Formula, Space group, Functional, Minimum direct gap minus fundamental gap from HSE06 with spin-orbit coupling [eV], SOC-induced band gap narrowing (HSE06) [eV]
Zn5Se4I2, No. 115, HSE06 with spin-orbit coupling, 0.00, 0.23
AgBi2Se3Cl, No. 11, HSE06 with spin-orbit coupling, 0.23, 0.28
K2AuAs, Cmcm, HSE06 with spin-orbit coupling, 0.04, 0.09
Cu3PSe4, No. 31, HSE06 with spin-orbit coupling, 0.00, 0.05
SrZrN2, No. 166, HSE06 with spin-orbit coupling, 0.56, 0.02
K2AuP, No. 63, HSE06 with spin-orbit coupling, 0.00, 0.09
Tl3VSe4, No. 217, HSE06 with spin-orbit coupling, 0.00, 0.08
defect chalcopyrite HgGa2Se4, No. 82, HSE06 with spin-orbit coupling, 0.00, 0.15
PtSnS, No. 29, HSE06 with spin-orbit coupling, 0.20, -0.01
Ag2SeI6, No. 12, HSE06 with spin-orbit coupling, 0.00, 0.06
ScOI, No. 166, HSE06 with spin-orbit coupling, 0.61, 0.40
rocksalt AgCl, No. 225, HSE06 with spin-orbit coupling, 2.27, 0.04
Li2CuAlAs2, No. 72, HSE06 with spin-orbit coupling, 0.46, 0.02
PbSn3Se2S2, No. 6, HSE06 with spin-orbit coupling, 0.17, 0.19
PbLa2S4, No. 17, HSE06 with spin-orbit coupling, 0.20, 0.25
AgBi2S3Cl, No. 11, HSE06 with spin-orbit coupling, 0.20, 0.27
MgBe2As2, No. 164, HSE06 with spin-orbit coupling, 2.19, 0.12
NaSnTeI, Pmm2, HSE06 with spin-orbit coupling, 0.00, 0.22
AgBi2S3Br, P21/m, HSE06 with spin-orbit coupling, 0.25, 0.65
CuInSi2As4, I-4, HSE06 with spin-orbit coupling, 0.08, 0.06
KSnAs, P63mc, HSE06 with spin-orbit coupling, 0.04, 0.06
Cd5Se4I2, P-4m2, HSE06 with spin-orbit coupling, 0.00, 0.22
ZnAl2SiP4, No. 31, HSE06 with spin-orbit coupling, 0.20, 0.01
LaAgCdAs2, No. 156, HSE06 with spin-orbit coupling, 0.02, 0.10